| crystal | symmetry | system | theory | remark | result | measured |
|---|---|---|---|---|---|---|
| InTa7O19 | P-6c2 | - | DFT-r2SCAN | - | hole Frohlich coupling 3.55; hole polaron binding 287 meV; hole polaron mass 6.9 m_e | - |
| ML bismuth selenide on a cobalt disilicide (110) electrode | - | - | r2SCAN+rVV10 with HSE06 band edges | the sheet didn't stay whole; this method failed a lab check: a barrier's change between two contacts, against spectra | electron barrier -0.598 eV; hole barrier 1.37 eV | - |
| niobium arsenide (001) (I4₁md)/zinc metastannate (112̄0) (R3c) | - | - | r2SCAN+rVV10 | - | interface dipole -0.64 eV | - |
| InSbS | Cm | - | r2SCAN+rVV10 | - | rms displacement along one axis at 0 K (In) 0.044 Å; rms displacement along one axis at 0 K (Sb) 0.041 Å; rms displacement along one axis at 0 K (S) 0.058 Å | - |
| Zr₃Au₂Zn₇ | R3̄m, no. 166 | - | DFT-r2SCAN | - | field gradient Vzz (Au) -7.07 ×10²¹ V/m²; field gradient's asymmetry (Au) 0.00; quadrupole coupling size (Au) 93.5 MHz; highest NQR line (Au) 46.7 MHz | - |
| AgAuGa₂Te₄ | I4̄, no. 82 | - | r2SCAN+rVV10 | - | field gradient Vzz (Au) 4.16 ×10²¹ V/m²; field gradient's asymmetry (Au) 0.00; quadrupole coupling size (Au) 55.0 MHz; highest NQR line (Au) 27.5 MHz | - |
| SrLa₂Y | R3̄m, no. 166 | - | DFT-r2SCAN | - | cohesive energy 3.37 eV/atom; states at Fermi level 1.09 per eV per atom; unenhanced Sommerfeld coefficient 10.28 mJ/(mol K²); density 4.61 g/cm³ | - |
| BiTa₇O₁₉ | P6̄c2, no. 188 | W-on-Ta substitution, 2c position, (x, y, z) = (1/3, 2/3, 0) | r2SCAN with HSE06 band edges | - | transition level above valence band (+1/0) 3.47 eV; transition level below conduction band (+1/0) 0.95 eV; transition level above valence band (0/-1) 3.77 eV; transition level below conduction band (0/-1) 0.64 eV; transition level above valence band (-1/-2) 4.03 eV; transition level below conduction band (-1/-2) 0.39 eV | - |
| Ti₂Co₂IrPtZn₂ | P4̄m2, no. 115 | - | DFT-r2SCAN | - | field gradient Vzz (Ir) -1.63 ×10²¹ V/m²; field gradient's asymmetry (Ir) 0.01 | - |
| lead chromate | P2₁/c, no. 14 | - | DFT-r2SCAN | - | electron polaron mass 3.2 m_e | - |
| Sc₂Mg₂AuHgZn₂ | P4̄m2, no. 115 | gold-197 Mössbauer spectra | DFT-r2SCAN | - | quadrupole splitting (Au) -0.10 mm/s | - |
| film of germanium(111) (Fd3̄m) on silicon(111) (Fd3̄m) | - | - | r2SCAN+rVV10 with HSE06 band edges | - | valence offset (film less substrate) 0.84 eV; conduction offset (film less substrate) 0.39 eV | the interface of Si with Ge: valence band offset 0.74 eV (in size, Ge grown on Si, not strain-free), conduction band offset 0.05 eV (in size, (001) face, Ge deposited by CVD on (001) Si, probably not pseudomorphic, reverse-bias capacitance) |